Relaxed structures from a DFT study of the aqueous cleavage of the Si-O bond of SiF-O at a bridgehead of the cage Si(OSiH2O)3SiH (a cluster model of SiO2) by HF with H3O⁺; 3 further explicit waters, its parts already together

They can include metastable forms and fragments. Learned potentials proposed many of the starting structures.

The reactants' complex (2 F, 17 H, 10 O and 5 Si atoms, charge +1, singlet), relaxed in B3LYP-D4 in a continuum of water:
34
pbc="F F F"
F 2.279 -1.442 -0.981
Si 1.595 -0.077 -0.53
O 0.328 0.186 -1.515
Si -0.624 1.49 -1.93
O -0.532 2.593 -0.725
Si 0.198 3.192 0.607
O 1.779 3.432 0.257
Si 3.109 2.666 -0.329
O 2.676 1.108 -0.674
O 0.095 2.091 1.807
Si 0.477 0.57 2.295
O 1.099 -0.239 0.994
F -0.508 -3.144 1.908
O 0.634 -3.877 -0.066
O -2.704 0.493 0.738
O -0.956 -2.398 -1.765
O -2.305 -1.991 0.405
H -0.085 2.08 -3.167
H -2.003 1.005 -2.08
H -0.428 4.445 1.013
H 3.542 3.312 -1.579
H 4.158 2.65 0.705
H 1.52 0.644 3.332
H -0.734 -0.122 2.758
H 0.037 -3.471 1.082
H 0.14 -3.425 -0.793
H 1.542 -3.534 -0.117
H -3.397 0.813 0.138
H -3.023 0.701 1.631
H -2.459 -0.978 0.561
H -1.393 -2.745 -2.559
H -0.536 -1.556 -2.021
H -1.676 -2.349 1.094
H -1.843 -2.123 -0.494

The products' complex (2 F, 17 H, 10 O and 5 Si atoms, charge +1, singlet), relaxed in B3LYP-D4 in a continuum of water:
34
pbc="F F F"
F -0.078 2.098 -1.327
Si -0.729 0.801 -1.982
O 0.353 -0.366 -2.048
Si 0.903 -1.896 -1.782
O -0.346 -2.821 -1.272
Si -1.516 -3.065 -0.162
O -2.75 -2.044 -0.468
Si -3.281 -0.504 -0.601
O -2.066 0.434 -1.197
O -0.92 -2.771 1.326
Si -0.034 -1.693 2.196
O 0.183 -0.319 1.305
F -1.097 1.248 -3.468
O 1.332 3.214 1.278
O 3.298 0.766 -1.653
O -1.105 1.968 1.746
O 2.388 0.963 0.749
H 1.39 -2.431 -3.064
H 1.943 -1.849 -0.742
H -1.998 -4.442 -0.241
H -3.63 0.025 0.729
H -4.407 -0.476 -1.548
H 1.299 -2.274 2.441
H -0.769 -1.383 3.438
H 1.682 3.623 2.086
H 0.423 2.907 1.506
H 4.159 1.207 -1.739
H 1.592 0.36 0.891
H 2.737 1.169 -2.335
H -0.383 0.486 1.475
H -1.509 2.052 2.625
H -1.811 2.192 1.118
H 2.036 1.918 0.943
H 2.709 0.901 -0.22

An intermediate (2 F, 17 H, 10 O and 5 Si atoms, charge +1, singlet), relaxed in B3LYP-D4 in a continuum of water:
34
pbc="F F F"
F 1.941 -0.973 -0.42
Si 0.299 -0.977 -0.403
O -0.523 -0.117 0.743
Si -1.669 1.047 0.839
O -2.859 0.752 -0.259
Si -3.18 0.184 -1.755
O -3.171 -1.454 -1.721
Si -2 -2.617 -1.682
O -0.564 -1.849 -1.508
O -2.011 0.695 -2.777
Si -0.374 0.689 -2.97
O 0.365 0.444 -1.516
F 0.397 -2.321 0.669
O 0.715 -1.656 3.249
O 1.763 2.328 -0.631
O 3.106 1.028 1.168
O 1.669 0.613 3.32
H -2.265 0.992 2.185
H -1.081 2.374 0.556
H -4.488 0.66 -2.198
H -2.279 -3.513 -0.544
H -1.982 -3.335 -2.969
H -0.017 -0.353 -3.95
H 0.034 2.031 -3.43
H 1.312 -2.295 3.671
H 0.597 -1.961 2.318
H 1.161 1.544 -1.02
H 1.25 -0.391 3.273
H 1.172 2.989 -0.225
H 2.338 1.928 0.108
H 4.023 1.296 1.35
H 3.155 0.169 0.706
H 2.226 0.791 2.493
H 0.94 1.258 3.332

An intermediate (2 F, 17 H, 10 O and 5 Si atoms, charge +1, singlet), relaxed in B3LYP-D4 in a continuum of water:
34
pbc="F F F"
F -0.643 -2.339 0.642
Si -0.447 -0.687 0.726
O 0.211 -0.657 2.214
Si 1.371 -1.295 3.194
O 2.731 -0.408 2.903
Si 3.035 0.836 1.883
O 2.887 0.295 0.348
Si 1.952 0.177 -0.99
O 0.528 -0.583 -0.599
O 1.91 2.002 2.117
Si 0.301 2.294 2.043
O -0.352 1.314 0.838
F -2.017 -0.418 0.49
O -2.529 0.418 -2.857
O -2.157 -3.431 -1.48
O -1.387 2.389 -1.265
O -0.989 -1.556 -2.745
H 1.629 -2.705 2.855
H 0.949 -1.104 4.591
H 4.374 1.361 2.123
H 2.635 -0.676 -1.975
H 1.653 1.524 -1.51
H -0.332 1.972 3.329
H 0.073 3.68 1.603
H -0.314 -1.287 -2.077
H -2.633 0.775 -3.754
H -0.767 1.774 0.026
H -0.697 2.855 -1.768
H -1.707 -3.317 -0.62
H -1.938 -4.33 -1.773
H -2.137 1.147 -2.32
H -2.047 3.068 -1.047
H -1.496 -2.35 -2.316
H -1.647 -0.736 -2.829
